Co3Zn3C (Fd-3m)
functional: DFT (PBEsol)
formation energy per atom: 0.0 eV atom⁻¹

W2O5I2 (C2/c)
functional: r2SCAN+D4
formation energy per atom: -1.8 eV atom⁻¹

La2FeTe4 (No. 55)
functional: r2SCAN+rVV10
formation energy per atom: -1.2 eV atom⁻¹

Ca3Sc2O6 (No. 167)
functional: hybrid DFT (HSE06)
formation energy per atom: -3.2 eV atom⁻¹